Simulation summary

hybrid DFT (HSE06) gives interstitial O atom in the vicinity of the a-ZrO2/a-Al2O3 interface (a-ZrO2, 4.3 Å from interface 1, bonding 1 O + 2 Zr (charge +2) / 3 Zr (charge -2)) (remark: one site in one model; a metastable level; its depth differs with its charge; this method missed its lab check) a (+1/0) charge transition level above the a-ZrO2 VBM of 1.02 eV, a (+1/0) charge transition level below the CBM of amorphous ZrO2 of 4.04 eV, a (+1/0) charge transition level above the a-Al2O3 VBM of 1.05 eV, a (+1/0) charge transition level below the CBM of amorphous Al2O3 of 4.39 eV, a (-1/-2) charge transition level above the a-ZrO2 VBM of 1.54 eV and a (-1/-2) charge transition level below the CBM of amorphous ZrO2 of 3.52 eV.